With vdW-DF2, we obtain for Se substituting for N in InN (F-43m) (1 in 16) (remark: doubtful) a substitution energy of -0.30 eV.
With r2SCAN, we obtain for a substitutional Te impurity at the Sb site (Te_{Sb}) (site 1 of 2) in trigonal ordered GaP0.25As0.5Sb0.25 (P3m1) (1 in 6) a substitution energy of 0.43 eV.
Calculations on a substitutional Hf impurity at the Zr site (Hf_{Zr}) (next to 5 Rh and 3 Ru) in trigonal Zr3RuRh2 (P-3m1) (1 in 18) with r²SCAN+D3(BJ)+SOC (remark: doubtful: it includes the strain energy of another functional's geometry) yield a substitution energy of -0.19 eV.
With r2SCAN, we obtain for a substitutional Cd impurity at the Mg site (Cd_{Mg}) (next to 7 Ag, 4 Mg and 3 Pd) in trigonal Mg4Pd2Ag3 (P-3m1) (1 in 16) a substitution energy of 0.29 eV.
Calculations on a substitutional Pt impurity at the Ir site (Pt_{Ir}) (14-fold site) in tetragonal Mg2Ir5ZnB2 (P4/mbm) (1 in 20) with r2SCAN (remark: doubtful) yield a substitution energy of -0.47 eV.
Calculations on Zn substituting for Mg in MgNi2Cu3 (P6/mmm) (1 in 6) with r2SCAN yield a substitution energy of 0.60 eV.
With HSE06, we obtain for Ga substituting for Si in Ag2CdSiS4 (Pmn21) (1 in 4) a substitution energy of 1.30 eV.
With r2SCAN, we obtain for a substitutional Ta impurity at the Sc site (Ta_{Sc}) in orthorhombic ScPtGa (Pnma) (1 in 8) a substitution energy of 2.05 eV.